DFT results

1. Pb2SnCd2Se5 (R3m): DFT (PBEsol) average volume per atom 25.3 Å^3/atom
2. Hf5C4N (R-3m): MACE-MPA-0 (machine-learned potential) average volume per atom 12.4 Å^3/atom